First-principles data

We ran r2SCAN+rVV10 on an I atom (bonded to Hf, and to Ni of the surface; one of 2 alike) of intact adsorbed HfI4 on clean (010)-oriented NiSi surface (Pnma convention, b shorter than a and c) (surface coverage 0.89 nm⁻²) (remark: the thin slab distorts; the surface is metastable, as it has a lower form; partly dissociated, with a bond stretched by over 18%; at best metastable, as a reacted form is lower) and found that its bond length I-Hf is 2.95 Å, its bond length I-Ni (to the surface) is 2.76 Å and its height above the adsorbate-free surface's top heavy atom is 2.7 Å.